DFT results

Task: estimate the r2SCAN+rVV10 on rescaled r2SCAN geometries result for S hopping between interstitial positions in TaC (tantalum(IV) carbide) (Fm-3m, #225) (host C pushed off its site and replaced by S in the relaxed initial state) (remark: not checked against measurements; the small cell strains the interstitial, raising its energy; the small cell strains the saddle, raising its energy).
Answer: migration energy for three-dimensional diffusion excluding zero-point energy 3.05 eV and migration energy E_m for three-dimensional diffusion including r2SCAN ZPE 3.04 eV

Task: estimate the r²SCAN result for Cl migration by the interstitial mechanism in Ti2CN (I41/amd) (at rest Cl takes a site of C and pushes that atom out) (remark: not checked against measurements; the lowest interstitial has a host atom off its site, which may take a high barrier to reach; in the undisturbed crystal it would dissolve less, bind to vacancies much more strongly and perhaps move faster; the small cell strains the interstitial, raising its energy; the small cell strains the saddle, raising its energy; a lower path may have been missed; reaching this path from the most stable site may cost more).
Answer: migration energy for three-dimensional diffusion excluding zero-point energy 4.28 eV and migration energy for three-dimensional diffusion including zero-point energy 4.27 eV